Computed values

DFT (r2SCAN) gives the (100) face of BaCuPS4 (I-4, tetragonal) (10.1 Å film) a surface energy of 0.2 J/m².

hybrid DFT (HSE06) gives the (110) face of Ba2CaRuO6 (Fm-3m, cubic) (8.8 Å film) (remark: not the ground state; doubtful: it includes the strain energy of another functional's geometry) a surface energy of 0.7 J/m².